HSE06+D3(BJ) predicts that WNbSe3Te in P3m1, No. 156 has a density of states N(E) averaged over approximately EF ± 0.2 eV of 0.464 states/eV per atom.

hybrid DFT (HSE06) predicts that W5Nb3 in Im-3m, No. 229 has a density of states N(E) averaged over approximately EF ± 0.2 eV of 0.344 states/eV per atom.